DFT results

## LiNbO3-type magnesium titanate (R3c, #161), +1% uniaxial strain along [11-20]
PET-OMat-S (machine-learned potential) results
strain energy per atom: 0.746 meV per atom
σ (uniaxial, tension positive): 2.225 GPa

## TaMo$_5$ (Cmmm, #65), -1% biaxial strain in the (001) plane
EAM (force field) results
strain energy per atom: 4.356 meV per atom
average in-plane stress (σ$_{xx}$ + σ$_{yy}$)/2 (tensile > 0): -4.470 GPa